Calculated properties

| Formula | Space group | Method | Remark | Result |
|---|---|---|---|---|
| AsCaP | C2 | r2SCAN meta-GGA | - | elastic constant (C11) 128 GPa; elastic constant (C12) 32.1 GPa; elastic constant (C13) 25.7 GPa; elastic constant (C22) 84.9 GPa; elastic constant (C23) 18.4 GPa; elastic constant (C33) 68.3 GPa |
| Ag2OF2 | C2/m | r2SCAN meta-GGA | - | elastic constant (C46) -0.9 GPa |
| C20H20CoN2O8 | P-1 | r2SCAN+rVV10 | - | elastic constant (C44) 22.3 GPa; elastic constant (C55) 12.4 GPa; elastic constant (C66) 8.4 GPa; elastic constant (C14) 2.5 GPa; elastic constant (C15) -0.8 GPa; elastic constant (C16) 0.8 GPa |
| Sc4C2As | Cmcm | r2SCAN meta-GGA | - | elastic constant (C44) 76.2 GPa; elastic constant (C55) 92.8 GPa; elastic constant (C66) 96.6 GPa |
| B2O6Sr3 | Pnnm | r2SCAN meta-GGA | - | elastic constant (C11) 141 GPa; elastic constant (C12) 60.9 GPa; elastic constant (C13) 73.0 GPa; elastic constant (C22) 137 GPa; elastic constant (C23) 43.4 GPa; elastic constant (C33) 136 GPa |
| FeO7RuSr3 | I4mm | r2SCAN+U | - | elastic constant (C11) 257 GPa; elastic constant (C12) 85.1 GPa; elastic constant (C13) 79.5 GPa; elastic constant (C33) 156 GPa; elastic constant (C44) 65.9 GPa; elastic constant (C66) 81.1 GPa |
| Se12V7 | C2/m | r2SCAN+rVV10 | - | elastic constant (C46) -0.6 GPa |
| Ag2Ga2Sn | C2/m | r2SCAN meta-GGA | - | elastic constant (C44) 19.1 GPa; elastic constant (C55) 19.2 GPa; elastic constant (C66) 13.7 GPa; elastic constant (C15) -9.2 GPa; elastic constant (C25) 0.6 GPa; elastic constant (C35) -9.3 GPa |
| Br7Cs3Tl2 | I4/mmm | r2SCAN+rVV10 | - | elastic constant (C11) 33.5 GPa; elastic constant (C12) 13.7 GPa; elastic constant (C13) 12.0 GPa; elastic constant (C33) 33.4 GPa; elastic constant (C44) 3.4 GPa; elastic constant (C66) 5.4 GPa |
| Pd(NO3)2·2H2O | P21/c | r2SCAN+rVV10 | - | elastic constant (C11) 43.6 GPa; elastic constant (C12) 15.8 GPa; elastic constant (C13) 23.2 GPa; elastic constant (C22) 49.3 GPa; elastic constant (C23) 23.3 GPa; elastic constant (C33) 54.5 GPa |
| CoPt6V | P4/mmm | r2SCAN meta-GGA | - | elastic constant (C11) 405 GPa; elastic constant (C12) 149 GPa; elastic constant (C13) 199 GPa; elastic constant (C33) 361 GPa; elastic constant (C44) 135 GPa; elastic constant (C66) 80.1 GPa |
| CoMn3P4 | Pm | r2SCAN meta-GGA | - | elastic constant (C44) 116 GPa; elastic constant (C55) 148 GPa; elastic constant (C66) 138 GPa; elastic constant (C15) 10.9 GPa; elastic constant (C25) 11.2 GPa; elastic constant (C35) 2.4 GPa |
| CrLa2S6Sc | P2_1/c | r2SCAN meta-GGA | - | elastic constant (C44) 52.4 GPa; elastic constant (C55) 36.2 GPa; elastic constant (C66) 48.4 GPa; elastic constant (C15) 0.4 GPa; elastic constant (C25) -0.2 GPa; elastic constant (C35) -0.9 GPa |
| O6TeZn3 | C2/c | r2SCAN meta-GGA | - | elastic constant (C46) 5.8 GPa |
| In6Pd4Sr | I-42m | r2SCAN meta-GGA | - | elastic constant (C11) 132 GPa; elastic constant (C12) 51.0 GPa; elastic constant (C13) 58.9 GPa; elastic constant (C33) 145 GPa; elastic constant (C44) 29.9 GPa; elastic constant (C66) 22.8 GPa |
| (C6H4O2)(C6I2F4) | P-1 | r2SCAN+rVV10 | - | elastic constant (C24) -0.8 GPa; elastic constant (C25) -1.3 GPa; elastic constant (C26) -1.9 GPa; elastic constant (C34) 1.6 GPa; elastic constant (C35) 4.3 GPa; elastic constant (C36) -0.7 GPa |
| Hf2Ti3TaN6 | C2/m | r2SCAN meta-GGA | - | elastic constant (C11) 505 GPa; elastic constant (C12) 156 GPa; elastic constant (C13) 199 GPa; elastic constant (C22) 486 GPa; elastic constant (C23) 197 GPa; elastic constant (C33) 480 GPa |
| Cu2O4Zn | I4_1/a | r2SCAN meta-GGA | - | elastic constant (C11) 261 GPa; elastic constant (C12) 97.0 GPa; elastic constant (C13) 89.6 GPa; elastic constant (C33) 242 GPa; elastic constant (C44) 57.1 GPa; elastic constant (C66) 29.2 GPa |
| C22H24N4O4Zn | P-1 | r2SCAN+rVV10 | - | elastic constant (C45) 1.1 GPa; elastic constant (C46) 0.7 GPa; elastic constant (C56) -0.5 GPa |
| C10H4O9Sr2 | C2/c | r2SCAN+rVV10 | - | elastic constant (C44) 13.4 GPa; elastic constant (C55) 17.1 GPa; elastic constant (C66) 31.0 GPa; elastic constant (C15) -21.9 GPa; elastic constant (C25) -5.5 GPa; elastic constant (C35) -4.0 GPa |
| Ir3SiY2 | R-3m | r2SCAN meta-GGA | - | elastic constant (C11) 334 GPa; elastic constant (C12) 107 GPa; elastic constant (C13) 120 GPa; elastic constant (C33) 327 GPa; elastic constant (C44) 43.6 GPa; elastic constant (C14) 0.5 GPa |
| RbFeCl3·2H2O | Pcca | r2SCAN+U | elastically unstable | elastic constant (C11) 57.5 GPa; elastic constant (C12) 11.2 GPa; elastic constant (C13) 14.8 GPa; elastic constant (C22) 31.3 GPa; elastic constant (C23) 9.9 GPa; elastic constant (C33) 36.5 GPa |
| CuAl6(PO4)4(OH)8·4H2O | P-1 | r2SCAN meta-GGA | - | elastic constant (C44) 64.3 GPa; elastic constant (C55) 62.5 GPa; elastic constant (C66) 64.3 GPa; elastic constant (C14) 15.0 GPa; elastic constant (C15) 9.2 GPa; elastic constant (C16) 10.7 GPa |
| C3H12Ga2N2Se7 | P2_1 | r2SCAN+rVV10 | - | elastic constant (C11) 24.2 GPa; elastic constant (C12) 11.6 GPa; elastic constant (C13) 13.9 GPa; elastic constant (C22) 33.5 GPa; elastic constant (C23) 11.3 GPa; elastic constant (C33) 29.4 GPa |